Formula; Space group; System; Functional; Result
TiCoAgCu; P4mm, No. 99; at 2 GPa; HSE06; "density of electronic states g(E) within roughly 0.2 eV on either side of the Fermi level 0.642 states/eV per atom; average v_F 2.741 10⁵ m/s"
hcp Ti; -; +1.8% shear strain between [0001] and [11-20]; BEEF-vdW; "density of electronic states g(E) within roughly 0.2 eV on either side of the Fermi level 1.168 states/eV per atom; average v_F 2.596 10⁵ m/s; strain energy 0.859 meV per atom; σ_shear 0.824 GPa"
Ti₃Si; I4/mmm, No. 139; -; r2SCAN; "density of electronic states g(E) within roughly 0.2 eV on either side of the Fermi level 0.803 states/eV per atom; average v_F 2.835 10⁵ m/s; orientationally averaged unscreened plasma frequency 3.689 eV; ħω_p,ab 3.933 eV; intraband plasma frequency ω_p (E ∥ c) 3.144 eV; orientationally averaged ρλ figure of merit 12.87 10⁻¹⁶ Ω m²"
BAl₃N₂P₂; P3m1, No. 156; -; r2SCAN+SOC; density of electronic states g(E) within roughly 0.2 eV on either side of the Fermi level 0.092 states/eV per atom